Calculated properties

Calculations on vacancy-ordered double perovskite cesium hexaiodotitanate with r2SCAN+rVV10 yield an energy to give off solid I of 0.70 eV per I atom and a mass that the first step gives off as I of 11.8 %.

Calculations on K₂Mn₂V₉O₁₇ [P2₁/m] with r2SCAN+U yield a volume of 12.2 Å³ per atom.

Calculations on NaTaSe₃ [Pnma] (non-spin-polarized) with r2SCAN yield a formation energy of -1.00 eV per atom.

Calculations on perovskite CuSeO3 [Pnma] with r2SCAN yield a density of 5.37 g/cm³, an energy above competing phases of 16 meV/atom and a cohesive energy of 3.76 eV/atom.

With HSE06, we obtain for K2CuVSe4 [Fddd] a calculated band gap of 1.92 eV.

Calculations on Gd₂SnGe₂ [P4/mbm] with r2SCAN yield a density of 8.10 g/cm³, a cohesive energy of 4.57 eV/atom and a states at Fermi level of 0.326 per eV per atom.

Calculations on Li₃CrO₄ (lithium chromate(V)) [Pmn2₁] with r2SCAN+U yield a calculated band gap of 0.57 eV.

Calculations on Ra2LaBiO6 [I4/m] with HSE06 yield a calculated band gap of 3.72 eV.